Q: What does rev-vdW-DF2 give for Cs2Ag2HfSe2S2 (space group C2)?
A: The mixing energy relative to Cs2Ag2HfSe4 and Cs2Ag2HfS4 in the C222 structure is 1.545 meV/atom.